Computed values

compound & theory & remark & result & observed \\
\hline
Fm-3m Rh(111) on P-3m1 SrMg2N2(0001) & r2SCAN+rVV10 & this method failed a lab check: work of separation & work of separation (WoS) 1.71 J m-2 & - \\
WSe₂(0001) [P6₃/mmc] covered by Tm(101̄0) [P6₃/mmc] & r2SCAN+rVV10 & this method failed a lab check: work of separation & work of separation (WoS) 1.23 J m-2 & - \\
P-6m2 TaN(11-20) on P63/mmc NiSb(10-10) & r2SCAN+rVV10 & - & work of separation (WoS) 2.69 J m-2; shortest distance across the interface 2.07 Å; contact potential across the interface -0.16 eV & - \\
P63/mmc Ti2AlC(0001) on Im-3m Nb(111) & r2SCAN+rVV10 & - & work of separation (WoS) 3.82 J m-2; shortest distance across the interface 2.64 Å; contact potential across the interface 0.89 eV & - \\
SiC₂N₄(110) [Pn3̄m] covered by HfSe₃(001) [P2₁/m] & r2SCAN+rVV10 & - & work of separation (WoS) 0.05 J m-2; shortest distance across the interface 2.12 Å; interface dipole potential 0.43 eV & - \\
CaO₂H₂(0001) [P3̄m1] covered by InSiTe₃(0001) [P3̄1m] & r2SCAN+rVV10 & - & work of separation (WoS) 0.21 J m-2; shortest distance across the interface 2.60 Å; interface dipole potential 0.20 eV & - \\
MgPd(100) [Pm3̄m] covered by Mo₅Ge₃(100) [I4/mcm] & r2SCAN+rVV10 & - & work of separation (WoS) 2.74 J m-2; shortest distance across the interface 2.42 Å; contact potential across the interface -0.45 eV & - \\
BaNb₂O₆(010) [C222₁] covered by CdSe(110) [F4̄3m] & r2SCAN+rVV10 & - & work of separation (WoS) 0.71 J m-2; shortest distance across the interface 2.21 Å; interface dipole potential 0.49 eV & - \\
R-3m PtCoO2(0001) on P63/mmc CaIn2P2(0001) & r2SCAN+rVV10 & this method failed a lab check: work of separation & work of separation (WoS) 3.71 J m-2 & - \\
Fd-3m Fe3O4(100) on Fm-3m MgSe(100) & r2SCAN+rVV10 & this method failed a lab check: work of separation & work of separation (WoS) 0.61 J m-2 & - \\
LaH₂(110) [Fm3̄m] covered by SiTe₂(0001) [P3̄m1] & r2SCAN+rVV10 & - & work of separation (WoS) 1.82 J m-2; shortest distance across the interface 2.89 Å; contact potential across the interface 3.22 eV & - \\
Ti(0001) on La2O3(0001) (A-type sesquioxide structure) & r2SCAN+rVV10 & this method failed a lab check: a work of adhesion's change between two substrates & interfacial cleavage energy 2.14 J m-2; work of adhesion (capped at twice the metal surface energy) 2.14 J m-2; contact angle θ 96 deg & - \\
NiAl(110)/ThH2-type Pt₂Si(100) & r2SCAN+rVV10 & this method failed its lab check & interfacial cleavage energy 3.39 J m-2; work of adhesion (capped at twice the metal surface energy) 3.39 J m-2; contact angle θ 46 deg & - \\
P63/mmc NbSe2(0001) on 6H SiC(0001)B & r2SCAN+rVV10 & this method failed a lab check: work of separation & work of separation (WoS) 1.03 J m-2 & - \\
Cd(0001)/CuAl2-type Ni₂B(112) & r2SCAN+rVV10 & - & interfacial cleavage energy 2.41 J m-2; work of adhesion (capped at twice the metal surface energy) 0.92 J m-2; contact angle θ 0 deg; interface distance d_int 1.71 Å & - \\
I-42d ZnSnAs2(100) on I-42d CdGeAs2(100), fit 3 & r2SCAN+rVV10 & - & interfacial separation energy per unit area 1.63 J m-2; minimum film–substrate interatomic distance 2.43 Å; interface dipole energy 0.06 eV & - \\
BeS(110) [F4̄3m] covered by Sr₃Sn₂O₇(100) [Cmcm] & r2SCAN+rVV10 & - & work of separation (WoS) 0.84 J m-2; shortest distance across the interface 1.49 Å; interface dipole potential -2.67 eV & - \\
Cu₂HgGeS₄(001) [I4̄2m] covered by Co₂FeSi(100) [Fm3̄m] & r2SCAN+rVV10 & this method failed a lab check: work of separation & work of separation (WoS) 1.87 J m-2 & - \\
La₂Hf₂O₇(110) [Fd3̄m] covered by YRh₂(110) [Fd3̄m] & r2SCAN+rVV10 & this method failed a lab check: work of separation & work of separation (WoS) 1.34 J m-2 & - \\
SrNiF₆(112̄0) [R3̄m] covered by IrO₂(110) [P4₂/mnm] & r2SCAN+rVV10 & this method failed a lab check: work of separation & work of separation (WoS) 0.88 J m-2 & - \\
Au(001)/C-terminated tungsten carbide-type WC(0001) & r2SCAN+rVV10 & - & interfacial cleavage energy 2.70 J m-2; work of adhesion (capped at twice the metal surface energy) 2.70 J m-2; interface distance d_int 1.64 Å & - \\
Cu(111)/fluorite-type CaF₂(111) & r2SCAN+rVV10 & this method failed a lab check: a work of adhesion's change between two substrates & interfacial cleavage energy 0.43 J m-2; work of adhesion (capped at twice the metal surface energy) 0.43 J m-2; contact angle θ 140 deg & Cu on CaF2: work of adhesion 0.3 J/m² (1593 K, liquid metal, in helium, contact angle) \\
Nb(110) on Si-ended RuSi(111) (caesium chloride structure) & r2SCAN+rVV10 & this method failed its lab check & interfacial cleavage energy 3.94 J m-2; work of adhesion (capped at twice the metal surface energy) 3.94 J m-2; contact angle θ 54 deg & - \\
La₂Zr₂O₇(110) [Fd3̄m] covered by CuAu₃(110) [Pm3̄m] & r2SCAN+rVV10 & this method failed a lab check: work of separation & work of separation (WoS) 0.94 J m-2 & - \\
Sr₃Ti₂O₇(001) [I4/mmm] covered by CdCN₂(011̄2) [R3̄m] & r2SCAN+rVV10 & - & work of separation (WoS) 0.70 J m-2; shortest distance across the interface 2.29 Å; interface dipole potential 1.32 eV & - \\
Co(101̄0) [P6₃/mmc] covered by ZrPtGe(100) [Pnma] & r2SCAN+rVV10 & - & work of separation (WoS) 3.94 J m-2; shortest distance across the interface 2.49 Å; contact potential across the interface -1.18 eV & - \\
Cu(001)/wurtzite-type AlN(112̄0) & r2SCAN+rVV10 & this method failed its lab check & interfacial cleavage energy 1.83 J m-2; work of adhesion (capped at twice the metal surface energy) 1.83 J m-2; contact angle θ 95 deg & - \\
Fm-3m Rb2O(100) on P2/c ScTaO4(11-1) & r2SCAN+rVV10 & - & work of separation (WoS) 0.34 J m-2; shortest distance across the interface 2.96 Å; interface dipole potential -1.56 eV & - \\
Im-3m Fe(110) on R3m GeTe(11-20) & r2SCAN+rVV10 & this method failed a lab check: work of separation & work of separation (WoS) 2.27 J m-2 & - \\
RbNdS₂(101̄1) [R3̄m] covered by BaB₂Se₆(001) [Cmce] & r2SCAN+rVV10 & - & work of separation (WoS) 0.21 J m-2; shortest distance across the interface 3.42 Å; interface dipole potential 0.60 eV & - \\
CdAs₂(110) [I4₁22] covered by MgF₂(101) [P4₂/mnm] & r2SCAN+rVV10 & - & work of separation (WoS) 0.38 J m-2; shortest distance across the interface 2.39 Å; interface dipole potential -0.53 eV & - \\
As₂O₅(101) [P2₁2₁2₁] covered by Zr(0001) [P6₃/mmc] & r2SCAN+rVV10 & this method failed a lab check: work of separation & work of separation (WoS) 7.00 J m-2 & - \\